[HSE06-D3(BJ)//r2SCAN+rVV10] Si(111), with one H on each top Si atom, etch step (*Si)GeH(OH)2 + HF(g) + H2O(g) → *SiH + GeHF(OH)2(g) + H2O(g) (HF breaking the last Ge-Si back bond, with H2O as the proton's relay), 1.15 nm² cell (remark: its k-points omit Γ, so the gap may be too wide): theoretical gap of the thin slab with its surface states (before the step) = 1.85 eV, highest occupied level of the slab (before the step, relative to vacuum) = -5.38 eV, lowest unoccupied level of the slab (before the step, relative to vacuum) = -3.52 eV, theoretical gap of the thin slab with its surface states (after the step, with any gaseous product gone) = 1.85 eV, highest occupied level of the slab (after the step, with any gaseous product gone, relative to vacuum) = -5.27 eV, lowest unoccupied level of the slab (after the step, with any gaseous product gone, relative to vacuum) = -3.42 eV
[r2SCAN meta-GGA] Au in Fm-3m, No. 225, fully relaxed (001)[110] shear deformation (remark: past the first instability in r2SCAN): stiffness of the softest long-wavelength acoustic wave (at 10.5% shear strain) = -3.7 GPa
[r2SCAN ΔSCF] alpha-quartz SiO2, C at an interstitial site, charge 0, atom: C with 1 O at 1.24 Å and 2 Si at 1.87 Å, part of the defect (remark: such values missed their lab check): core-level C 1s binding-energy shift (relative to C on Si's site at charge 0) = -6.09 eV, initial-state part of the C 1s shift (relative to C on Si's site at charge 0) = -5.50 eV, final-state (screening) part of the C 1s shift (relative to C on Si's site at charge 0) = -0.59 eV
[PBE0-D3(BJ)//ωB97X-D3(BJ)] gas-phase ligand exchange Ir(acac)(cod) + BH3 → IrH(cod) + BH2OC(CH3)(CHC(CH3)(O)), acac: acetylacetonate, cod: 1,5-cyclooctadiene (remark: not checked against measurements): transition-state enthalpy at 298 K (relative to the separated reactants, singlet path, step 2 of 2) = -59.3 kJ/mol
[optB88-vdW//rev-vdW-DF2] decomposition of adsorbed Ir(cyclo[CCHCHCHCH]) to an adsorbed iridium atom and adsorbed cyclo[CCHCHCHCH] on the IrAl(110) surface terminated by both aluminum and iridium (remark: this method puts whole depositions too far uphill): reaction energy (each species adsorbed separately) = 1.07 eV
[ωB97M-V//ωB97X-D3(BJ)] gaseous ZnEt(tBu), name: (tert-butyl)(ethyl)zinc: C 2p share of the orbital emptied by vertical ionization = 72 %, H 1s share of the orbital emptied by vertical ionization = 17 %, C 2s share of the orbital emptied by vertical ionization = 5 %, share of the orbital emptied by vertical ionization that lies outside the free atoms' occupied shells = 4 %, root-mean-square radius of the orbital emptied by vertical ionization = 2.3 Å
[RPBE//rev-vdW-DF2] Al(N(CH3)2)2F adsorbed on Al/Co-terminated CoAl(110) (remark: the same calculation in rev-vdW-DF2 missed its lab check on binding energies): harmonic free energy of adsorption at 10 Pa (200 °C) = 0.49 eV, harmonic free energy of adsorption at 10 Pa (300 °C) = 0.81 eV, harmonic free energy of adsorption at 10 Pa (400 °C) = 1.12 eV
[rev-vdW-DF2] SiH2F2 adsorbed on Ni/Si-terminated NiSi(010) (axes b < a < c) (remark: this method missed its lab check): adsorption energy (negative if bound) = -0.82 eV, formation energy (against HF(g), SiH4(g) and H2(g)) = -3.29 eV